r2SCAN + spin-orbit coupling run on ScTi2V in #123 finished: magnetic anisotropy constant = -0.063 MJ/m³, magnetic anisotropy energy = -0.029 meV per magnetic atom